SrMgAg4Zn2 in R-3m by r2SCAN -> field gradient Vzz (Sr) -2.64 ×10²¹ V/m², field gradient's asymmetry (Sr) 0.00, quadrupole coupling size (Sr) 19.5 MHz, highest NQR line (Sr) 3.25 MHz, field gradient Vzz (Mg) 0.01 ×10²¹ V/m², field gradient Vzz (Zn) 3.87 ×10²¹ V/m²
Cs2Cd2Po2S in C2/m by r²SCAN+rVV10 -> field gradient Vzz (Po) -30.6 ×10²¹ V/m², field gradient's asymmetry (Po) 0.59, field gradient Vzz (S) 13.6 ×10²¹ V/m², field gradient's asymmetry (S) 0.07, quadrupole coupling size (S) 22.8 MHz, highest NQR line (S) 11.4 MHz
CsRuInH6 in P312 by r2SCAN -> field gradient Vzz (Cs) -15.5 ×10²¹ V/m², field gradient's asymmetry (Cs) 0.00, quadrupole coupling size (Cs) 1.28 MHz, highest NQR line (Cs) 0.275 MHz, field gradient Vzz (Ru) -0.107 ×10²¹ V/m², field gradient's asymmetry (Ru) 0.00
AgCoTe4 in C2/m by r²SCAN+rVV10 -> field gradient Vzz (Ag) -10.2 ×10²¹ V/m², field gradient's asymmetry (Ag) 0.01, field gradient Vzz (Co) 0.76 ×10²¹ V/m², field gradient's asymmetry (Co) 0.47, quadrupole coupling size (Co) 7.67 MHz, highest NQR line (Co) 1.61 MHz
Pt2Sb in Aea2 by r2SCAN -> field gradient Vzz (Sb) 10.3 ×10²¹ V/m², field gradient's asymmetry (Sb) 0.70, quadrupole coupling size (Sb) 135 MHz, highest NQR line (Sb) 37.5 MHz
CaPd5P2 in Immm by r2SCAN -> field gradient Vzz (Ca) 0.85 ×10²¹ V/m², field gradient's asymmetry (Ca) 0.84, quadrupole coupling size (Ca) 0.836 MHz, highest NQR line (Ca) 0.166 MHz, field gradient Vzz (P) 4.08 ×10²¹ V/m², field gradient's asymmetry (P) 0.62
CaLaPt2In4 in Amm2 by r2SCAN -> field gradient Vzz (Ca) 3.21 ×10²¹ V/m², field gradient's asymmetry (Ca) 0.89, quadrupole coupling size (Ca) 3.17 MHz, highest NQR line (Ca) 0.621 MHz, field gradient Vzz (La) 12.4 ×10²¹ V/m², field gradient's asymmetry (La) 0.35
Sr4Ag2Zn in R-3m by r2SCAN -> field gradient Vzz (Ag) -0.35 ×10²¹ V/m², field gradient's asymmetry (Ag) 0.00, field gradient Vzz (Zn) 0.92 ×10²¹ V/m², field gradient's asymmetry (Zn) 0.00, quadrupole coupling size (Zn) 2.70 MHz, highest NQR line (Zn) 0.810 MHz